Simulation summary

Crystal & Space group & Case & Theory & Result \\
\hline
CoPtNi$_2$Si$_4$ & Pm & +2% uniaxial strain along [001] & SevenNet-l3i5 (machine-learned potential) & E(ε) − E(0) 1.365 meV per atom; uniaxial tensile stress (negative in compression) 1.730 GPa \\
θ-Al2Cu & I4/mcm & +3% biaxial strain in the (001) plane, other dimensions held & GGA-PBEsol & E(ε) − E(0) 19.22 meV per atom; mean biaxial stress (tension positive) 6.684 GPa \\